| Crystal | Space group | Theory | Result |
|---|---|---|---|
| IrGe13Si17P | Pm | r²SCAN | average Bader charge of Ir -1.65 e; average Bader charge of Ge -0.18 e; average Bader charge of Si 0.28 e; average Bader charge of P -0.76 e |
| ε-ZrH2 | I4/mmm | r²SCAN | average Bader charge of Zr 1.60 e; average Bader charge of H -0.80 e |
| CaCu5-type LaNi₅ | - | r²SCAN | average Bader charge of La 1.44 e; average Bader charge of Ni -0.29 e |
| La2CoAgN | P4/mmm | r²SCAN | average Bader charge of La 1.44 e; average Bader charge of Co -0.04 e; average Bader charge of Ag -1.23 e; average Bader charge of N -1.60 e |